Crystal & Space group & System & Functional & Result \\
\hline
CrFeIr$_{2}$ & Pmmm & - & DFT-r2SCAN & lightness (L*) 84; a* 0.00; b* value 1; CIE 1976 a,b chroma 1 \\
Sc3RuRh2Ga3 & P-62m & 99Ru Mössbauer spectrum & DFT-r2SCAN & Ru isomer shift relative to Ru metal -0.34 mm/s; Ru quadrupole coupling constant 0.56 mm/s; V$_{zz}$(Ru) 7.18 ×10²¹ V/m²; EFG asymmetry (Ru) 0.00 \\
C11H14N2OS & P-1 & - & r²SCAN+rVV10 & magnitude of e²qQ/h at the S site 34.3 MHz; maximum sulfur nuclear quadrupole resonance (NQR) frequency 18.4 MHz \\
Ti$_{3}$Rh & Pm-3n & - & DFT-r2SCAN & formation energy from the elements -0.44 eV atom⁻¹ \\
MnFePd6 & P4/mmm & - & DFT-r2SCAN & PDOS(E$_{F}$) of manganese 3d orbitals per eV per atom of Mn 0.13; PDOS(E$_{F}$) of iron 3d orbitals per eV per atom of Fe 0.31; PDOS(E$_{F}$) of palladium 4d orbitals per eV per atom of Pd 0.66 \\
Ca$_{2}$MgGa$_{3}$ & Cm & - & DFT-r2SCAN & stiffness coefficient c$_{11}$ 99.3 GPa; stiffness coefficient c$_{12}$ 23.2 GPa; stiffness coefficient c$_{13}$ 21.4 GPa; stiffness coefficient c$_{22}$ 96.3 GPa; stiffness coefficient c$_{23}$ 40.1 GPa; stiffness coefficient c$_{33}$ 70.2 GPa \\
Y$_{2}$Zn$_{12}$Al$_{5}$ & R-3m & - & DFT-r2SCAN & V$_{zz}$(Y) 0.54 ×10²¹ V/m²; EFG asymmetry (Y) 0.00 \\
La$_{2}$CoCu$_{2}$ & C2/m & - & DFT-r2SCAN & formation energy from the elements -0.05 eV atom⁻¹ \\
HfVFe$_{4}$ & F-43m & - & DFT-r2SCAN & free-carrier plasma energy without interband screening 3.71 eV; lowest plasmon frequency 9.51 eV; plasmonic quality factor −ε$_{1}$/ε$_{2}$ at 633 nm 0.12; solar absorptance at zero transmittance 39 %; daylight transmittance of a 10 nm film 16 %; average interband dielectric loss factor ε″ over the 800–2500 nm band 42 \\
BaSrSn$_{2}$Sb & Imm2 & - & r²SCAN+rVV10 & free-carrier plasma energy without interband screening 2.56 eV; minimum principal-axis bare plasma energy ħω_p,min 2.43 eV; lowest plasmon frequency 11.06 eV; solar absorptance at zero transmittance 60 %; daylight transmittance of a 10 nm film 36 %; width of the energy range where the principal components of Re ε differ in sign 0.04 eV \\
RhPd3Sn2 & Pmc21 & - & DFT-r2SCAN & average Bader charge of Rh -0.43 e; average Bader charge of Pd -0.38 e; average Bader charge of Sn 0.79 e \\
Ba$_{3}$SrSn$_{4}$O$_{12}$ & Pmmm & - & DFT-r2SCAN & 5p orbital population per Ba atom (occupied states) 5.9; VBM-referenced center of mass of the occupied Ba 5p partial DOS -10.32 eV; 5s orbital population per Sn atom (occupied states) 0.6; VBM-referenced center of mass of the occupied Sn 5s partial DOS -6.74 eV; 5p orbital population per Sn atom (occupied states) 0.9; VBM-referenced center of mass of the occupied Sn 5p partial DOS -3.92 eV \\